Task: estimate the DFT (r2SCAN) result for dititanium nitride in P4₂/mnm (anti-rutile-type structure, in shear on (010) along [001], other stresses relaxed).
Answer: relative volume change at 1.4% shear strain 0.0 %, relative volume change at 3.5% shear strain 0.1 %, relative volume change at 7% shear strain 0.2 %, relative volume change at 10.5% shear strain 0.5 %, relative volume change at 14% shear strain 0.7 % and relative volume change at 17.5% shear strain 0.8 %

Q: What does DFT (r2SCAN) give for a Zn atom (bonded to 4 O; 2.35 Å from the defect) at interstitial H (charge -1; as a hydroxyl; nearest metals Zn at 2.4 Å, Ga at 2.4 Å, Zn at 2.4 Å, Zn at 2.6 Å and Ga at 3.2 Å) in amorphous Ga-Zn-O with Ga:Zn = 1:1 (remark: such values missed their lab check; a learned potential made the glass; metals trap two of the electrons; includes a lasting rearrangement of the glass; the sign means little, as η is near 1)?
A: The ⁶⁷Zn C_Q is -9.4 MHz and the electric-field-gradient (EFG) asymmetry η is 0.92.

Task: estimate the DFT (r2SCAN) result for an H atom (neighbours Zn at 1.73 Å (which has 3 O), In at 2.13 Å (5 O), In at 2.28 Å (4 O); nearest O at 2.69 and 2.83 Å) at an O vacancy holding one H (charge +1; as H on metal; the missing O was bonded to 2 In and 2 Zn; nearest metals Zn at 1.9 Å, In at 2.2 Å, In at 2.3 Å, Zn at 2.7 Å and In at 3.8 Å) in amorphous In-Zn-O with In:Zn = 5:1 (remark: such values missed their lab check, which had only other elements; a learned potential made the glass).
Answer: ²H QCC (C_Q) 0.032 MHz and electric-field-gradient (EFG) asymmetry η 0.64

Q: What does optB88-vdW//rev-vdW-DF2 give for N₂O* dissociation to N₂* and O* on Ir(111) with 1.9 preadsorbed methylcyclopentadienyl groups per nm² (1.61 nm² cell) (remark: the same calculation in rev-vdW-DF2 missed its lab check on clean surfaces' barriers)?
A: The forward activation barrier from the adsorbed reactant is 0.00 eV, the E_a,rev (from separately adsorbed products) is 2.05 eV and the TS energy vs. gas-phase reactant is -0.91 eV.

Task: estimate the hybrid DFT (HSE06) result for a near-interface Si vacancy in HfSiO₄/Si(001) (3.1 Å into the Si from interface 1, the upper (001) face of Si against HfSiO4) (remark: one site in one model; one charge is only metastable; includes a wider rearrangement of the stack; the defect moves or rebonds away from this site; this method missed its lab check).
Answer: E_t − E_v (0/-1), Si 1.36 eV

Q: What does binary-encounter-Bethe (BEB) theory on G0W0 levels//ωB97X-D3(BJ) give for gaseous Si(O)H(OH) (name: hydrido(hydroxo)oxosilicon) (remark: not checked against measurements)?
A: The total cross section for ionization by electron impact at 100 eV is 6.72 Å², the total cross section for ionization by electron impact at 200 eV is 5.58 Å², the total cross section for ionization by electron impact at 500 eV is 3.39 Å² and the total cross section for ionization by electron impact at 1000 eV is 2.08 Å².

Task: estimate the DFT-PBEsol result for the band of the skeletal bend at CH bonded to two C and Ru (mixed with the antisymmetric Ru-C stretch of CH bonded to two C and Ru; the higher in wavenumber of 2 such; one mode per cell) at the reacting site after the step Ru(chd)(CO)3 → Ru(chd)(CO)2* + CO (chd = 1,3-cyclohexadiene) on (0001) surface of β-Si₃N₄ bearing 6.0 NH₂ and 6.0 NH per square nanometer (1.5 nm² cell) (remark: such values missed their lab check in r2SCAN+rVV10; the product may have lower forms).
Answer: harm. freq. 635 1/cm

Task: estimate the optB88-vdW//rev-vdW-DF2 result for SiH₃CH₃ adsorbed on the silicon-terminated (112) face of tetragonal WSi₂ already carrying 14.5 silicon adatoms per square nanometer (1.24 nm² cell) (remark: the same calculation in rev-vdW-DF2 missed its lab check on clean surfaces; the surface itself rearranges; the layer rearranges into a lower form than its reference; an adsorbed state may be short-lived; the search may have missed a lower arrangement of the layer).
Answer: E_ad (negative = bound) -0.64 eV and change in adsorbate binding energy from the clean surface (positive = weakened, negative = strengthened) -0.26 eV